## gaseous PtBr(CO), name: bromo(carbonyl)platinum
ωB97M-V//ωB97X-D3(BJ) results
Pt 5d character of the added electron's orbital in the geometry-optimised anion: 51 %
Pt 6s character of the added electron's orbital in the geometry-optimised anion: 42 %
rms radius of the added electron's orbital at the anion equilibrium geometry: 1.5 Å

## clean, distorted cubic TaN(100) surface, C atom (bonded to 3 H and N; one of 6 alike) of intact adsorbed HfCp(NMe2)3, adsorbed at an areal density of 0.65/nm²
r2SCAN ΔSCF on r2SCAN+rVV10 geometries results
remark: its lab check passed, but had no case like this; the thin slab distorts; the surface is metastable, as it has a lower form; the slab is probably too thin, so it may be 0.4 eV off; a bond of the surface opens
C 1s core-level binding energy relative to E_F (calibrated against one experimental peak): 286.19 eV

## amorphous multicomponent oxide with In, Ga and Zn cations in a mole ratio of 1:4:1, Ga atom (bonded to 4 O; 3.38 Å from the defect) at an O vacancy holding one H (charge +1; as H on metal; the missing O was bonded to 1 In and 2 Ga; nearest metals Zn at 2.0 Å, In at 2.3 Å, Ga at 2.7 Å, Ga at 3.1 Å and Ga at 3.4 Å)
LAK on r2SCAN geometries results
remark: such values missed their lab check; a learned potential made the glass; includes a lasting rearrangement of the glass
C_Q(⁷¹Ga): -10.2 MHz

## amorphous SiO2 surface carrying 4.1 × 10¹⁴ OH/cm², band of the symmetric Si-O stretch of OH bonded to Si (mixed with the motion of the slab's own bonds; one mode per cell) at the reacting site after the step O-H* + SiMe3Cl → O-SiMe3* + HCl, cell area 1.5 nm²
PBEsol results
remark: not checked against measurements; one small patch, and a learned potential made the glass; the product may have lower forms
absolute IR intensity A per cell (E-field perpendicular to the surface): 0.3 km/mol

## gas-phase silyl-transfer TS leading from the reactants RhCl(CO)2 and Si2Cl6 to the products Rh(SiCl3)(CO)2 and SiCl4, step 2 of 2 on the singlet surface
ωB97X-D3(BJ) results
Rh–Cl distance (bond broken in the reaction): 2.38 Å
Mayer bond index of the Rh-Cl bond that the reaction cleaves: 0.50
scissile Si–Si bond distance: 3.71 Å
MBO(Si–Si), bond broken by the reaction: 0.00
d(Rh–Si) for the bond formed by the reaction: 2.33 Å
Mayer bond order of the new Rh–Si bond made by the reaction: 0.86

## beta-Ga2O3, C replacing O, q = +4, 4-coordinate Ga and 3-coordinate O sites, point group C1
PBEsol at r2SCAN's lattice results
remark: further local modes may be missing
average C–O bond length (3 bonds of the defect C, 80-site supercell, single k-point): 1.294 Å

## asymmetric 46.4° grain boundary (12 -11 5)/(16 -3 -5) (Σ29) in bcc Mo
RPBE results
remark: not checked against measurements
grain boundary energy per unit area: 1.95 J m⁻²

## hexagonal La2O3 (P-3m1, no. 164), Al replacing La, overall spin moment 1 μB when the defect charge is +1, 0 μB when it is 0
DD-r2SCAN results
remark: the host also self-traps holes; such barriers missed their lab check, and real ones can be far lower
ΔE_b for h⁺ capture (Marcus), initial charge state 0: 0.00 eV

## chlorinated monoclinic HfO2(-111), with 9.2 Cl per nm², reaction Hf(acac)2* + 2 Cl* → Hf vacancy + HfCl2(acac)2(g) at a top Hf atom (originally bonded to 4 O and 3 Cl), 1.31 nm² cell
HSE06-D3(BJ)//r2SCAN+rVV10 results
remark: not checked against measurements; includes the strain of a crowded layer; may include a rearrangement of the surface
desorption energy of the volatile etch product: 2.32 eV

## gas-phase reaction TeH(NEt2) → TeH + NEt2
CCSD(T)//PBE0-D3(BJ) results
remark: not checked against measurements; spin-orbit coupling is treated only roughly
BDE at 298 K: 169.0 kJ mol⁻¹

## the reaction Co(CH2CHCH2)(CO)* → Co(CH2CHCH2)* + CO* on Si-terminated CoSi2(111)
rev-vdW-DF2 results
transition-state Co–C bond length for the bond being broken: 2.78 Å
ν_imag of the transition state (magnitude, slab frozen): 150 cm-1
q_ads(TS), net Bader charge: -0.77 e
zero-point energy contribution to the forward activation barrier: -0.02 eV

## HfO2 on Al2O3 (both amorphous), O atom (bonded to 1 Al at 1.78 Å and 3 Hf at 2.02 to 2.76 Å; 2.2 Å from the defect's centre; 0.5 Å into the amorphous HfO2 from the interface) at an O vacancy (charge 0; 1.7 Å into the amorphous HfO2 from the interface) in a stack
r2SCAN ΔSCF on HSE06 geometries results
remark: atoms' shifts narrowly missed their lab check; one small model of the interface
O 1s chemical shift from the average binding energy in the bulk-like region of the amorphous HfO2 in the absence of the defect: 0.60 eV

## Cl-covered Si(001)-2×1, with one Ge atom just under the site, reaction SiCl2(g) + Cl* → SiCl3* (insertion in a surface bond) at a surface Si atom, 2.36 nm² cell
transition-state theory on HSE06-D3(BJ)//r2SCAN+rVV10 results
remark: not checked against measurements
log₁₀ of the first-order rate constant for reaction from the adsorbed state, in s⁻¹, at 800 °C: 10.0
log₁₀ of the first-order rate constant for reaction from the adsorbed state, in s⁻¹, at 1000 °C: 10.2

## IrF6(g) + 3/2 Al(CH3)3(g) → IrAl(s) + 1/2 AlF3(g) + 9/2 CH3F(g)
ωB97M(2) with measured sublimation enthalpies and rev-vdW-DF2's formation energy of the solid results
remark: the same calculation in ωB97M-V missed its lab check
enthalpy change of the reaction at 298 K: -8.25 eV

## isolated Ti⁰–Os⁰ atom pair, head-on impact, CM-frame energies, lowest electronic state obtained
scalar-relativistic LDA results
remark: not checked against measurements
minimum approach distance at an energy of 300 eV: 0.837 Å
minimum approach distance at an energy of 1000 eV: 0.627 Å
minimum approach distance at an energy of 3000 eV: 0.4491 Å

## GaN(0001) 2×2 (N adatoms, H-covered), neutral Be atom on Ga's site, 1.05 nm² surface cell
r2SCAN+rVV10 results
remark: the polar slab has an unscreened field
Bader charge of the Be atom (in the top atomic layer (a covered site)): 1.72 e
Bader charge of the Be atom (in the fifth atomic layer): 1.73 e